{"formula": "EuTiO3", "sg": "I4/mcm", "xc": "DFT-HSE06", "calculated least direct gap [eV]": 0.52}